Computed values

OH-terminated m-ZrO2(-111) (4.5 bridging OH nm⁻²), surface Zr atom (bonded to 6 O and H; 1.3 Å below the adsorbate-free surface's top heavy atom) beside intact adsorbed SiH2Cl2, coverage = 0.75/nm2 | HSE06 ΔSCF on r²SCAN+rVV10 geometries (remark: its lab check passed, but had no case like this; its calibration, in a metal, may not carry over; at best metastable, as a reacted form is lower; a bond of the surface opens; less sure for a transition metal in a compound) | Zr 3d5/2 core ionization energy (relative to the vacuum level of the surface with no adsorbate, calibrated using one experimental peak): 186.41 eV